First-principles data

Task: estimate the optB88-vdW//rev-vdW-DF2 result for the reaction NH3* → NH2* + H* on Mo(321) precovered with 2.7 CH2CHCH2 per nm² (1.11 nm² cell) (remark: not checked against measurements).
Answer: ΔE_rxn (species adsorbed separately) -1.12 eV

Task: estimate the optB88-vdW//rev-vdW-DF2 result for the reaction RhCl(CO)2* + O* → RhCl(CO)* + CO2* on Rh(100) (remark: this method puts whole depositions too far uphill).
Answer: ΔE_rxn (species adsorbed separately) 0.36 eV